Calculated properties

short-circuited capacitor of tetragonal P4mm BaTiO3(001) with Ru-terminated RuAl(001) electrodes, 16 cation planes thick, ending in TiO2 below and BaO above, CsCl-type RuAl strained to fit the film, abrupt single-domain model, polarized toward the top interface, at the interface that the polarization points toward by r²SCAN+rVV10 (remark: not checked against measurements; the electrode is strained by up to 5.9%) -> out-of-plane separation Δz between the film's outermost cations and the electrode's terminating plane 2.53 Å, rumpling of the electrode's first atomic plane 0.28 Å, net Bader charge on the half of the electrode adjacent to the interface -0.71 e/nm², average Bader charge of the film's outermost O atoms -1.24 e, maximum protrusion of film oxygen beyond the film's outermost cations 0.06 Å
a shorted capacitor of wurtzite AlN (0001) between Cu(110) electrodes, 8 cation planes thick, fcc Cu strained to fit the film, abrupt single-domain model, at the interface that the polarization points toward by r²SCAN+rVV10 (remark: not checked against measurements) -> out-of-plane separation Δz between the film's outermost cations and the electrode's terminating plane 2.14 Å, rumpling of the electrode's first atomic plane 0.34 Å, net Bader charge on the half of the electrode adjacent to the interface -4.97 e/nm², average Bader charge of the film's outermost N atoms -2.40 e, maximum protrusion of film nitrogen beyond the film's outermost cations -0.59 Å
(0001)-oriented WZ Al0.67Sc0.33N between two shorted SrIrO3(001) electrodes terminated by SrO planes, 8 cation planes thick, ordered alloy with zigzag chains of the rarer cation, cubic perovskite SrIrO3 strained to fit the film, single domain, polarity named as it started, at the interface that the polarization points away from by r²SCAN+rVV10 (remark: not checked against measurements; the electrode is strained by up to 5.1%; the film didn't stay uniform, so its phase and any polarization are only the starting ones; an electrode reconstructed; an interface reacted; the film reconstructed here) -> out-of-plane separation Δz between the film's outermost cations and the electrode's terminating plane 2.72 Å, rumpling of the electrode's first atomic plane 0.63 Å, net Bader charge on the half of the electrode adjacent to the interface -1.58 e/nm², average Bader charge of the film's outermost N atoms -1.72 e, maximum protrusion of film nitrogen beyond the film's outermost cations 0.55 Å
short-circuited Pt(001)/PbTiO3(001)/Pt(001) capacitor with a tetragonal P4mm film, 17 cation planes thick, ending in TiO2, fcc Pt strained to fit the film, abrupt single-domain model, with Hf in place of all the outermost cations at its top interface, polarized toward the top interface, at the interface that the polarization points away from by r²SCAN+rVV10 (remark: not checked against measurements) -> out-of-plane separation Δz between the film's outermost cations and the electrode's terminating plane 2.38 Å, rumpling of the electrode's first atomic plane 0.00 Å, net Bader charge on the half of the electrode adjacent to the interface 1.83 e/nm², average Bader charge of the film's outermost O atoms -1.08 e, maximum protrusion of film oxygen beyond the film's outermost cations 0.33 Å
short-circuited thin-film capacitor of (001)-oriented P4mm PbZr0.5Ti0.5O3 contacted by the SrO planes of two SrMoO3(001) electrodes, 17 cation planes thick, ending in (Zr,Ti)O2, ordered alloy, cubic perovskite SrMoO3 strained to fit the film, abrupt single-domain model, at the interface that the polarization points away from by r²SCAN+rVV10 (remark: not checked against measurements) -> out-of-plane separation Δz between the film's outermost cations and the electrode's terminating plane 2.13 Å, rumpling of the electrode's first atomic plane 0.36 Å, net Bader charge on the half of the electrode adjacent to the interface 2.99 e/nm², average Bader charge of the film's outermost O atoms -1.34 e, maximum protrusion of film oxygen beyond the film's outermost cations 0.33 Å
a shorted capacitor of wurtzite Al0.67Sc0.33N (0001) between Pt(111) electrodes, 8 cation planes thick, ordered alloy with zigzag chains of the rarer cation, fcc Pt strained to fit the film, abrupt single-domain model, with 1/3 N added for each outermost cation at its top interface, polarized toward the top interface, at the interface that the polarization points away from by r²SCAN+rVV10 (remark: not checked against measurements) -> out-of-plane separation Δz between the film's outermost cations and the electrode's terminating plane 2.58 Å, rumpling of the electrode's first atomic plane 0.38 Å, net Bader charge on the half of the electrode adjacent to the interface 0.62 e/nm², average Bader charge of the film's outermost N atoms -1.82 e, maximum protrusion of film nitrogen beyond the film's outermost cations 0.50 Å
short-circuited Al(001)/PbZr0.5Ti0.5O3(001)/Al(001) capacitor with a tetragonal P4mm film, 17 cation planes thick, ending in (Zr,Ti)O2, ordered alloy, fcc Al strained to fit the film, abrupt single-domain model, at the interface that the polarization points away from by r²SCAN+rVV10 (remark: not checked against measurements) -> out-of-plane separation Δz between the film's outermost cations and the electrode's terminating plane 2.32 Å, rumpling of the electrode's first atomic plane 0.00 Å, net Bader charge on the half of the electrode adjacent to the interface 6.44 e/nm², average Bader charge of the film's outermost O atoms -1.47 e, maximum protrusion of film oxygen beyond the film's outermost cations 0.47 Å
Pt(111)/w-GaN(0001)/Pt(111) capacitor in short circuit, 8 cation planes thick, fcc Pt strained to fit the film, abrupt single-domain model, at the interface that the polarization points away from by r²SCAN+rVV10 (remark: not checked against measurements) -> out-of-plane separation Δz between the film's outermost cations and the electrode's terminating plane 2.68 Å, rumpling of the electrode's first atomic plane 0.34 Å, net Bader charge on the half of the electrode adjacent to the interface 1.56 e/nm², average Bader charge of the film's outermost N atoms -1.36 e, maximum protrusion of film nitrogen beyond the film's outermost cations 0.59 Å
shorted metal-ferroelectric-metal structure of Pca2_1 Hf0.5Zr0.5O2(111) with Ru(0001) as top and bottom electrodes, 10 cation planes thick, ordered alloy, hcp Ru strained to fit the film, abrupt single-domain model, polarization counted from cubic fluorite, at the interface that the polarization points toward by r²SCAN+rVV10 (remark: not checked against measurements) -> out-of-plane separation Δz between the film's outermost cations and the electrode's terminating plane 2.80 Å, rumpling of the electrode's first atomic plane 0.16 Å, net Bader charge on the half of the electrode adjacent to the interface -0.73 e/nm², average Bader charge of the film's outermost O atoms -1.27 e, maximum protrusion of film oxygen beyond the film's outermost cations 0.79 Å
short-circuited thin-film capacitor of (001)-oriented P4mm BaTiO3 contacted by the RuO2 planes of two SrRuO3(001) electrodes, 9 cation planes thick, ending in BaO, cubic perovskite SrRuO3 strained to fit the film, abrupt single-domain model, polarity named as it started, at the interface that the polarization points toward by r²SCAN+rVV10 (remark: not checked against measurements; the film lost most of its polarization as it relaxed) -> out-of-plane separation Δz between the film's outermost cations and the electrode's terminating plane 2.02 Å, rumpling of the electrode's first atomic plane 0.06 Å, net Bader charge on the half of the electrode adjacent to the interface -1.44 e/nm², average Bader charge of the film's outermost O atoms -1.19 e, maximum protrusion of film oxygen beyond the film's outermost cations -0.04 Å
shorted metal-ferroelectric-metal structure of Pca2_1 HfO2(001) with W(110) as top and bottom electrodes, 4 cation planes thick, bcc W strained to fit the film, abrupt single-domain model, polarization counted from cubic fluorite, at the interface that the polarization points away from by r²SCAN+rVV10 (remark: not checked against measurements) -> out-of-plane separation Δz between the film's outermost cations and the electrode's terminating plane 2.81 Å, rumpling of the electrode's first atomic plane 0.22 Å, net Bader charge on the half of the electrode adjacent to the interface 3.29 e/nm², average Bader charge of the film's outermost O atoms -1.25 e, maximum protrusion of film oxygen beyond the film's outermost cations 1.50 Å
short-circuited Pt(001)/BaTiO3(001)/Pt(001) capacitor with a tetragonal P4mm film, 21 cation planes thick, ending in BaO, fcc Pt strained to fit the film, abrupt single-domain model, at the interface that the polarization points toward by r²SCAN+rVV10 (remark: not checked against measurements) -> out-of-plane separation Δz between the film's outermost cations and the electrode's terminating plane 3.12 Å, rumpling of the electrode's first atomic plane 0.04 Å, net Bader charge on the half of the electrode adjacent to the interface -1.75 e/nm², average Bader charge of the film's outermost O atoms -1.23 e, maximum protrusion of film oxygen beyond the film's outermost cations -0.17 Å
shorted metal-ferroelectric-metal structure of Pca2_1 Hf0.5Zr0.5O2(001) with Mo(110) as top and bottom electrodes, 8 cation planes thick, ordered alloy, bcc Mo strained to fit the film, abrupt single-domain model, polarization counted from cubic fluorite, with 1/2 O removed for each outermost cation at its top interface, polarized toward the top interface, at the interface that the polarization points toward by r²SCAN+rVV10 (remark: not checked against measurements; the film reconstructed here) -> out-of-plane separation Δz between the film's outermost cations and the electrode's terminating plane 2.46 Å, rumpling of the electrode's first atomic plane 0.28 Å, net Bader charge on the half of the electrode adjacent to the interface -2.28 e/nm², average Bader charge of the film's outermost O atoms -1.29 e, maximum protrusion of film oxygen beyond the film's outermost cations 0.97 Å
wurtzite-phase GaN (0001) layer between two grounded Ru (0001) contacts, 8 cation planes thick, hcp Ru strained to fit the film, abrupt single-domain model, at the interface that the polarization points away from by r²SCAN+rVV10 (remark: not checked against measurements) -> out-of-plane separation Δz between the film's outermost cations and the electrode's terminating plane 2.69 Å, rumpling of the electrode's first atomic plane 0.09 Å, net Bader charge on the half of the electrode adjacent to the interface 3.15 e/nm², average Bader charge of the film's outermost N atoms -1.47 e, maximum protrusion of film nitrogen beyond the film's outermost cations 0.66 Å
shorted metal-ferroelectric-metal structure of Pca2_1 ZrO2(111) with Ru(0001) as top and bottom electrodes, 4 cation planes thick, hcp Ru strained to fit the film, abrupt single-domain model, polarization counted from cubic fluorite, at the interface that the polarization points away from by r²SCAN+rVV10 (remark: not checked against measurements) -> out-of-plane separation Δz between the film's outermost cations and the electrode's terminating plane 2.90 Å, rumpling of the electrode's first atomic plane 0.16 Å, net Bader charge on the half of the electrode adjacent to the interface 1.43 e/nm², average Bader charge of the film's outermost O atoms -1.25 e, maximum protrusion of film oxygen beyond the film's outermost cations 0.99 Å
short-circuited thin-film capacitor of (001)-oriented P4mm KNbO3 contacted by the SrO planes of two SrVO3(001) electrodes, 17 cation planes thick, ending in NbO2, cubic perovskite SrVO3 strained to fit the film, abrupt single-domain model, at the interface that the polarization points away from by r²SCAN+rVV10 (remark: not checked against measurements) -> out-of-plane separation Δz between the film's outermost cations and the electrode's terminating plane 2.08 Å, rumpling of the electrode's first atomic plane 0.05 Å, net Bader charge on the half of the electrode adjacent to the interface 0.70 e/nm², average Bader charge of the film's outermost O atoms -1.29 e, maximum protrusion of film oxygen beyond the film's outermost cations 0.17 Å
wurtzite Al0.75Sc0.25N(0001) capacitor with B-terminated ZrB2(0001) electrodes under short-circuit boundary conditions, 8 cation planes thick, ordered alloy with zigzag chains of the rarer cation, AlB2-type ZrB2 strained to fit the film, abrupt single-domain model, at the interface that the polarization points toward by r²SCAN+rVV10 (remark: not checked against measurements) -> out-of-plane separation Δz between the film's outermost cations and the electrode's terminating plane 2.29 Å, rumpling of the electrode's first atomic plane 0.10 Å, net Bader charge on the half of the electrode adjacent to the interface -5.62 e/nm², average Bader charge of the film's outermost N atoms -2.25 e, maximum protrusion of film nitrogen beyond the film's outermost cations -0.53 Å
short-circuited capacitor of tetragonal P4mm KNbO3(001) with TiN(001) electrodes, 17 cation planes thick, ending in NbO2, rock-salt TiN strained to fit the film, abrupt single-domain model, at the interface that the polarization points toward by r²SCAN+rVV10 (remark: not checked against measurements; the electrode is strained by up to 6.0%) -> out-of-plane separation Δz between the film's outermost cations and the electrode's terminating plane 2.16 Å, rumpling of the electrode's first atomic plane 0.20 Å, net Bader charge on the half of the electrode adjacent to the interface 2.07 e/nm², average Bader charge of the film's outermost O atoms -1.28 e, maximum protrusion of film oxygen beyond the film's outermost cations 0.03 Å
zero-bias junction of FE ZrO2(001) (Pca2_1) with N-terminated WN(0001) on both sides, 8 cation planes thick, NiAs-type WN strained to fit the film, abrupt single-domain model, polarization counted from cubic fluorite, at the interface that the polarization points toward by r²SCAN+rVV10 (remark: not checked against measurements; the electrode is strained by up to 6.8%; an electrode reconstructed; the film reconstructed here) -> out-of-plane separation Δz between the film's outermost cations and the electrode's terminating plane 2.14 Å, rumpling of the electrode's first atomic plane 1.38 Å, net Bader charge on the half of the electrode adjacent to the interface -3.82 e/nm², average Bader charge of the film's outermost O atoms -1.26 e, maximum protrusion of film oxygen beyond the film's outermost cations 0.15 Å
a shorted capacitor of wurtzite AlN (0001) between Ni(111) electrodes, 8 cation planes thick, fcc Ni strained to fit the film, abrupt single-domain model, at the interface that the polarization points toward by r²SCAN+rVV10 (remark: not checked against measurements) -> out-of-plane separation Δz between the film's outermost cations and the electrode's terminating plane 2.30 Å, rumpling of the electrode's first atomic plane 0.14 Å, net Bader charge on the half of the electrode adjacent to the interface -6.09 e/nm², mean magnetic moment in the electrode's first plane 0.52 μB, average Bader charge of the film's outermost N atoms -2.37 e, maximum protrusion of film nitrogen beyond the film's outermost cations -0.63 Å
shorted metal-ferroelectric-metal structure of Pca2_1 ZrO2(001) with Rh(111) as top and bottom electrodes, 8 cation planes thick, fcc Rh strained to fit the film, abrupt single-domain model, polarization counted from cubic fluorite, at the interface that the polarization points toward by r²SCAN+rVV10 (remark: not checked against measurements) -> out-of-plane separation Δz between the film's outermost cations and the electrode's terminating plane 2.45 Å, rumpling of the electrode's first atomic plane 0.38 Å, net Bader charge on the half of the electrode adjacent to the interface -1.91 e/nm², average Bader charge of the film's outermost O atoms -1.23 e, maximum protrusion of film oxygen beyond the film's outermost cations 0.35 Å
short-circuited capacitor of tetragonal P4mm BaTiO3(001) with TiC(001) electrodes, 16 cation planes thick, ending in TiO2 below and BaO above, rock-salt TiC strained to fit the film, abrupt single-domain model, polarized toward the top interface, at the interface that the polarization points toward by r²SCAN+rVV10 (remark: not checked against measurements; the electrode is strained by up to 8.2%) -> out-of-plane separation Δz between the film's outermost cations and the electrode's terminating plane 2.97 Å, rumpling of the electrode's first atomic plane 0.31 Å, net Bader charge on the half of the electrode adjacent to the interface -0.59 e/nm², average Bader charge of the film's outermost O atoms -1.25 e, maximum protrusion of film oxygen beyond the film's outermost cations -0.10 Å
a shorted capacitor of tetragonal (P4mm) PbTiO3 (001) between SrO-ended SrRuO3(001) electrodes, 17 cation planes thick, ending in TiO2, cubic perovskite SrRuO3 strained to fit the film, abrupt single-domain model, with Zr in place of all the outermost cations at its top interface, polarized toward the top interface, at the interface that the polarization points toward by r²SCAN+rVV10 (remark: not checked against measurements) -> out-of-plane separation Δz between the film's outermost cations and the electrode's terminating plane 2.23 Å, rumpling of the electrode's first atomic plane 0.43 Å, net Bader charge on the half of the electrode adjacent to the interface -1.50 e/nm², average Bader charge of the film's outermost O atoms -1.34 e, maximum protrusion of film oxygen beyond the film's outermost cations -0.44 Å
W(110)/w-GaN(0001)/W(110) capacitor in short circuit, 8 cation planes thick, bcc W strained to fit the film, single domain, at the interface that the polarization points toward by r²SCAN+rVV10 (remark: not checked against measurements; an interface reacted; the film reconstructed here) -> out-of-plane separation Δz between the film's outermost cations and the electrode's terminating plane 2.48 Å, rumpling of the electrode's first atomic plane 0.11 Å, net Bader charge on the half of the electrode adjacent to the interface 0.16 e/nm², average Bader charge of the film's outermost N atoms -1.56 e, maximum protrusion of film nitrogen beyond the film's outermost cations -0.68 Å